Calculated properties

According to r2SCAN-D4//ωB97X-D3(BJ), gaseous TaFCl3⁻ (singlet, anion of: trichlorofluorotantalum) has an electronic energy of the triplet relative to the singlet of 0.26 eV.
At the PBE0-D3(BJ)//ωB97X-D3(BJ) level, gaseous IrI3 (name: iridium triiodide) (remark: a ground state's spin is unsure) shows an electronic energy of the triplet relative to the singlet of -0.10 eV and an electronic energy of the quintet relative to the singlet of 0.07 eV.
At the B2GP-PLYP-D3(BJ)//ωB97X-D3(BJ) level, gaseous Mo(NtBu)2Cl⁻ (singlet, anion of: bis(tert-butylimido)chloromolybdenum) shows an electronic energy of the triplet relative to the singlet of 0.42 eV.
According to B2GP-PLYP-D3(BJ)//ωB97X-D3(BJ), gaseous MoCl5(NHMe2)⁺ (singlet, cation of: pentachloro(dimethylamine)molybdenum) (remark: a ground state's spin is unsure) has an electronic energy of the triplet relative to the singlet of 0.79 eV.
According to B2GP-PLYP-D3(BJ)//ωB97X-D3(BJ), gaseous RuFCl3 (name: trichlorofluororuthenium) (remark: a ground state's spin is unsure) has an electronic energy of the triplet relative to the singlet of 0.18 eV and an electronic energy of the quintet relative to the singlet of 0.12 eV.
According to PBE0-D3(BJ)//ωB97X-D3(BJ), gaseous ZrCl(NH2)2⁻ (singlet, anion of: diamidochlorozirconium) has an electronic energy of the triplet relative to the singlet of 0.25 eV.
At the r2SCAN-D4//ωB97X-D3(BJ) level, gaseous W(NtBu)2 (name: bis(tert-butylimido)tungsten) shows an electronic energy of the triplet relative to the singlet of 0.25 eV.
According to ωB97M-V//ωB97X-D3(BJ), gaseous RuO2F⁻ (singlet, anion of: fluorodioxoruthenium) has an electronic energy of the triplet relative to the singlet of 0.28 eV.
At the r2SCAN-D4//ωB97X-D3(BJ) level, gaseous RhO2⁻ (singlet, anion of: rhodium dioxide) shows an electronic energy of the triplet relative to the singlet of 0.37 eV.
At the B2GP-PLYP-D3(BJ)//ωB97X-D3(BJ) level, gaseous WSF3⁻ (singlet, anion of: trifluorosulfidotungsten) shows an electronic energy of the triplet relative to the singlet of 0.32 eV.
At the B2GP-PLYP-D3(BJ)//ωB97X-D3(BJ) level, gaseous WO2H⁻ (singlet, anion of: hydridodioxotungsten) (remark: a ground state's spin is unsure) shows an electronic energy of the triplet relative to the singlet of 0.03 eV.
At the B2GP-PLYP-D3(BJ)//ωB97X-D3(BJ) level, gaseous Pd(hfac)⁺ (singlet, cation of: (hexafluoroacetylacetonato)palladium) shows an electronic energy of the triplet relative to the singlet of 0.42 eV.